Compound, Space group, System, Functional, Remark, Result, expt.
ordered Sn0.2Si0.8C, R3m, -, GGA-PBE, -, orientationally averaged effective hole mass (harmonic average) 0.608 m0, -
Mg2TiGeO6, R3, -0.8% biaxial strain in the (10-10) plane, PBE+U, doubtful, orientationally averaged effective hole mass (harmonic average) 1.764 m0, -
SnSi5, Imm2, pressurized to 1.5 GPa, BLYP, -, orientationally averaged effective hole mass (harmonic average) 0.174 m0, -
Cs2TiF6, P-3m1, -, DFT-LDA, -, orientationally averaged effective hole mass (harmonic average) 3.443 m0, -
antiperovskite Na3OI, -, -, GGA-PBE, -, orientationally averaged effective hole mass (harmonic average) 1.273 m0, -
La4Y2O9, C2/m, pressurized to 5 GPa, GGA-PBEsol, doubtful, orientationally averaged effective hole mass (harmonic average) 1.620 m0, -
ordered Hf0.75Zr0.25S2, C2/m, -, PBE+D3(BJ), -, orientationally averaged effective hole mass (harmonic average) 0.649 m0, -
YInN2, I4_1/amd, -, LAK, -, orientationally averaged effective hole mass (harmonic average) 0.658 m0, -
InGa5Sc2N8, P-42m, -, GGA-PBEsol, doubtful, orientationally averaged effective hole mass (harmonic average) 3.016 m0, -
defect chalcopyrite ZnGa2S4, -, under biaxial strain of -1% in the (001) plane, r²SCAN, -, orientationally averaged effective hole mass (harmonic average) 0.482 m0; E(ε) − E(0) 1.097 meV atom⁻¹; mean in-plane normal stress in the tension-positive convention -0.756 GPa, -
Rb4PtPdF12, R-3m, pressurized to 6 GPa, PW91, doubtful, orientationally averaged effective hole mass (harmonic average) 9.105 m0, -
CsCu2Br3, Cmcm, +0.5% [010] uniaxial strain, PBE+D3(BJ), -, orientationally averaged effective hole mass (harmonic average) 1.960 m0, -
ordered In0.5Ga0.5Se, P-6m2, -, r²SCAN+D3(BJ), -, orientationally averaged effective hole mass (harmonic average) 0.303 m0, -
SnGeHf2O6, -, "free-standing 2D crystal, under an in-plane biaxial strain of +0.5%", GGA-PBEsol, -, orientationally averaged effective hole mass (harmonic average) 1.333 m0; E(ε) − E(0) 0.402 meV atom⁻¹; mean normal membrane stress (tension positive) 0.723 N/m, -
Sc2ZrGeO7, Cmc2_1, -, GGA-PBE, doubtful, orientationally averaged effective hole mass (harmonic average) 2.159 m0, -
TiO2, Fd-3m, +2.4% biaxial strain in the (001) plane, PBE+U, doubtful, orientationally averaged effective hole mass (harmonic average) 1.415 m0, "unstrained TiO2 (anatase, I41/amd): hole mass 0.8 m_e"